formula & symmetry & method & remark & hole mass (harmonic mean over directions) [m_e] \\
\hline
C2Br4S2 & P21/c & rVV10 & doubtful & 2.563 \\
FrBaF$_{3}$ & R3c, #161 & r2SCAN+SOC & - & 1.733 \\